Simulation summary

[DFT (PBE)] ZrSiO4 (#65), fixed TiSiO4 cell: average nearest-neighbor distance = 1.795 Å, average of the 6 shortest interatomic distances from the Zr site = 2.016 Å
[DFT (PBEsol)] AlPdY (#189), fixed YCuAl cell: average nearest-neighbor distance = 2.711 Å, first-shell ⟨d⟩ at the Pd site = 2.764 Å
[DFT (PBEsol)] NbTa3O10 (#6), -3.6% biaxial strain in (001), no Poisson relaxation: average nearest-neighbor distance = 1.891 Å, min. O–1NN distance = 1.812 Å, largest O–ligand distance in the first coordination shell = 2.188 Å
[DFT (PBEsol)] Si3GeSn2 (I-4m2), +6.75% shear strain between [001] and [110]: average nearest-neighbor distance = 2.492 Å, min. Ge–1NN distance = 2.433 Å, largest Ge–ligand distance in the first coordination shell = 2.483 Å
[DFT (r2SCAN)] Sn6S5Se (#10), fixed Pb6S5Se cell: average nearest-neighbor distance = 2.990 Å, average of the 6 shortest interatomic distances from the Sn site = 3.004 Å
[DFT (PBE)] TaLaO4 (#13), +6.75% shear deformation between [001] and [010]: average nearest-neighbor distance = 2.016 Å, min. Ta–1NN distance = 1.884 Å, largest Ta–ligand distance in the first coordination shell = 2.287 Å
[DFT (PBEsol)] Fe4SbAs (#99), -3.6% biaxial strain in (110), no Poisson relaxation: average nearest-neighbor distance = 2.372 Å, min. Fe–1NN distance = 2.348 Å, largest Fe–ligand distance in the first coordination shell = 2.640 Å
[DFT (PBE)] zinc-blende AlN, fixed GaN cell: average nearest-neighbor distance = 1.970 Å, average of the 4 shortest interatomic distances from the Al site = 1.970 Å
[DFT (PBEsol)] PbSn2Se3 (P-3m1), -4.5% uniaxial strain along [0001], other dimensions held: average nearest-neighbor distance = 2.944 Å, min. Se–1NN distance = 2.933 Å, largest Se–ligand distance in the first coordination shell = 2.997 Å
[DFT (PBEsol)] ZrHfO4 (#115), fixed HfTiO4 cell: average nearest-neighbor distance = 2.052 Å, average of the 4 shortest interatomic distances from the Zr site = 2.053 Å
[rVV10] Mo3TiS5Se3 (P3m1), on the lattice of Hf3TiS5Se3: average nearest-neighbor distance = 2.541 Å, average of the 6 shortest interatomic distances from the Mo site = 2.563 Å
[PBE+D3(BJ)] W3NbS8 (#187), -3% biaxial strain in (0001), no Poisson relaxation: average nearest-neighbor distance = 2.401 Å, min. Nb–1NN distance = 2.423 Å, largest Nb–ligand distance in the first coordination shell = 2.423 Å
[DFT (PBEsol)] Sn2ZrBa3O9 (#47), fixed Pb3ZrSn2O9 cell: average nearest-neighbor distance = 2.215 Å, first-shell ⟨d⟩ at the Ba site = 2.899 Å
[DFT (PBE)] ZrHfGe2O8 (#82), -4.5% biaxial strain in (001), no Poisson relaxation: average nearest-neighbor distance = 1.803 Å, min. Zr–1NN distance = 2.078 Å, largest Zr–ligand distance in the first coordination shell = 2.238 Å
[DFT (r2SCAN)] SnPdAu2 (#225), fixed Au2NiSn cell: average nearest-neighbor distance = 2.799 Å, average of the 8 shortest interatomic distances from the Pd site = 2.799 Å
[DFT (PBEsol)] Pt4B3 (#15), fixed Co4B3 cell: average nearest-neighbor distance = 1.921 Å, first-shell ⟨d⟩ at the Pt site = 2.068 Å